DFT results

OH-terminated amorphous Al2O3 (7.2 OH nm⁻²), C atom (bonded to 3 H and C) of intact adsorbed butanal, 0.90 nm⁻² coverage
functional: r2SCAN ΔSCF on r2SCAN+rVV10 geometries
remark: not checked against measurements; one small patch, and a learned potential made the glass; the surface is metastable, as it has a lower form
core-level C 1s binding-energy shift (relative to C bonded to 3 H and C in gaseous butanal): -0.13 eV
initial-state part of the C 1s shift (relative to C bonded to 3 H and C in gaseous butanal): 0.72 eV
final-state (screening) part of the C 1s shift (relative to C bonded to 3 H and C in gaseous butanal): -0.85 eV

(2×2)-O_hcp/Ru(0001) at θ_O = 0.25, C atom (bonded to 2 O and C) of intact adsorbed CF3COOH, 0.99 nm⁻² coverage
functional: r2SCAN ΔSCF on r2SCAN+rVV10 geometries
remark: not checked against measurements
vacuum-referenced C 1s binding-energy shift (work function of the adsorbate-free surface added) vs. gas-phase CF3COOH (C bonded to 2 O and C): -3.51 eV
initial-state component of the C 1s binding-energy shift with respect to C bonded to 2 O and another C in the free CF3COOH molecule (vacuum-referenced by adding the adsorbate-free surface's work function): 0.75 eV
core-hole relaxation part of the work-function-corrected ΔE_B(C 1s) w.r.t. C attached to 2 O and C in gas-phase CF3COOH (adsorbate-free surface's φ added): -4.26 eV

uncovered (111) face of CoSi2 with a terminal silicon–cobalt–silicon trilayer, C atom (bonded to O, and to Co of the surface) of intact adsorbed CO, 0.91 nm⁻² coverage
functional: r2SCAN ΔSCF on r2SCAN+rVV10 geometries
remark: not checked against measurements
C 1s binding energy shift relative to C bonded to O in gas-phase CO (work function of the adsorbate-free surface added): -5.05 eV
initial-state C 1s chemical shift referenced to O-bonded C in the free CO molecule, after adding the surface's pre-adsorption work function: 0.92 eV
core-hole screening part of the C 1s CLS relative to C bonded to O in an isolated CO molecule, with the pre-adsorption surface work function added to the binding energy: -5.97 eV

α-cristobalite SiO2(101) with 4.9 single silanols per nm², C atom (in C9H16HfN2; bonded to 3 H and N; one of 3 alike) of the adsorbed product of the step O-Hf(C5H5)(NMe2)2* + H → O-Hf(C5H5)(NMe2)(NMeCH2)* + H2 (earlier: HfCp(NMe2)3 binds at O-H and loses NMe2 as HNMe2), coverage 0.61 per nm²
functional: r2SCAN ΔSCF on r2SCAN+rVV10 geometries
remark: not checked against measurements; the product may have lower forms
XPS C 1s chemical shift referenced to C bonded to 3 H and one N in gaseous tris(dimethylamido)cyclopentadienylhafnium: 0.35 eV
initial-state shift ΔE_init(C 1s) relative to C bonded to 3 H and N in a free CpHf(NMe2)3 molecule: 0.82 eV
final-state contribution to the C 1s core-level shift relative to C bonded to 3 H and N in gas-phase HfCp(NMe2)3: -0.47 eV

pristine Mo(110), C atom (in C6H5CoO; bonded to H, 2 C and Co; one of 5 alike) of the adsorbed product of the step CoCp(CO)2 → Co(C5H5)(CO)* + CO*, 0.89 nm⁻² coverage
functional: RPBE ΔSCF on r2SCAN+rVV10 geometries
remark: not checked against measurements; the product may have lower forms
core-level C 1s binding-energy shift (relative to C bonded to H, 2 C and Co in gaseous CoCp(CO)2, after adding the adsorbate-free surface's work function): -1.57 eV

bare RuAl(110), C atom (in C2H5Zn; bonded to 3 H and C) of reacted ZnEt2 (split into C2H5Zn (on Ru) and C2H5 (on Ru)), coverage 1.00 per nm²
functional: RPBE ΔSCF on r2SCAN+rVV10 geometries
remark: not checked against measurements; other products may be lower; a charge-transfer final state, so the main line may lie higher
C 1s binding energy shift relative to C bonded to 3 H and C in gas-phase diethylzinc, after adding the work function of the adsorbate-free surface: -1.30 eV

4H-SiC [P63mc], F on C's site next to interstitial F, 4H polytype, charge 0, on the C site with 4 Si at 1.89 Å, atom: C with 4 Si at 1.86 to 1.90 Å, 3.3 Å from the defect
functional: r2SCAN ΔSCF
remark: such values missed their lab check
C 1s binding energy shift with respect to the corresponding site in the pristine bulk: 0.35 eV
C 1s XPS chemical shift vs. the mean of all carbon sites in the defect-free crystal: 0.32 eV
initial-state contribution to the C 1s core-level shift relative to the same site in the perfect crystal: 0.46 eV
core-hole screening component of the carbon 1s XPS chemical shift vs. the same crystallographic site in the defect-free crystal: -0.11 eV

pristine Ir(111), C atom (in C14H17Ru; bonded to H, 2 C and Ru; one of 4 alike) of reacted Ru(EtCp)2 (split into C14H17Ru (on Ir) and H (on Ir)), 0.98 nm⁻² coverage
functional: RPBE ΔSCF on r2SCAN+rVV10 geometries
remark: not checked against measurements; other products may be lower; a charge-transfer final state, so the main line may lie higher
C 1s BE shift from Ru(EtCp)2 vapor (reference atom: C bonded to H, 2 C and Ru, with heavy neighbors at 1.43, 1.43 and 2.18 Å), with the work function of the surface before adsorption added: 0.09 eV